{"compound": "ScInGaO₂", "space_group": "R-3m", "method": "r2SCAN meta-GGA", "volume [Å3/atom]": 16.2}